* fergusonite lutetium niobate (C2/c, monoclinic), sulfur-for-oxygen substitution (SO) (3-fold site), 1 in every 16 substituted: SevenNet-l3i5 (machine-learned potential) substitution energy 4.1 eV
* V4Mo3Co (P4/mmm), Hf substituting for Mo (8-fold site), 1 in 12: PET-OMat-S (machine-learned potential) substitution energy 0.8 eV
* LaIrNi2 (R3m), Fe substituting for Ir, 1 in 8: MACE-MPA-0 (machine-learned potential) substitution energy 1.0 eV
* LaNi2In (P63/mmc, hexagonal), strontium-for-lanthanum substitution (SrLa), 1 in every 8 substituted: GGA-PBEsol (remark: doubtful) substitution energy 0.8 eV
* Ni2AgCuIn8 (P422), Au substituting for Ni (site 2 of 2), 1 in 4: HSE (remark: doubtful: it includes the strain energy of another functional's geometry) substitution energy 0.0 eV
* stannite CZTSe, hafnium-for-tin substitution (HfSn), 1 in every 5 substituted: GGA-PBEsol substitution energy -1.6 eV
* Hf2AsP (R-3m, rhombohedral), zirconium-for-hafnium substitution (ZrHf), 1 in every 32 substituted: GGA-PBEsol substitution energy -0.3 eV
* ZrPtSi (Pnma, orthorhombic), arsenic-for-silicon substitution (AsSi), 1 in every 8 substituted: PET-MAD-S 1.6 (machine-learned potential) substitution energy 0.4 eV